Computed values

Within DFT-HSE06, CdAl4P4Se (R3m) is found to have a calculated band gap of 2.26 eV.

Within DD-r2SCANH with spin-orbit coupling, InCu2BS4 (I-4, no. 82) is found to have a calculated band gap of 2.50 eV.

InCd2AgS4 (Cm, no. 8) was studied in DD-r2SCANH with spin-orbit coupling, where its calculated band gap equals 1.56 eV.

GaSiTe3 (P-31m) (start: HSE06) was studied in GW (G₀W₀@HSE06), where its calculated band gap equals 0.53 eV.